With r2SCAN molecular dynamics, we obtain for the recoil ejection of TiCl3 from the surface of initially bare TiN(100), then modified (added Cl: 16.8 per nm²) (kick along the outward normal to the group TiCl3 as a whole, which has 3 Ti-Cl bonds to the surface and whose Ti lies 1.69 Å below the highest atom, 0.71 nm² cell at 0 K, one trajectory after a recoil of 2.662 eV) (remark: may be off, as the trajectory didn't conserve energy well) a peak force opposing TiCl3 ejection of 2.11 eV/Å, a height gain of the TiCl3 at peak restoring force of 0.610 Å, a polar angle of the TiCl3 flight direction upon escape from the surface of 30 deg, a tangential translational energy of the TiCl3 fragment as it breaks free of the surface of 0.07 eV, a kinetic energy of the TiCl3 group about its centre of mass as it comes free of 0.20 eV and an Ek(slab) when the TiCl3 gets clear of the surface of 0.35 eV.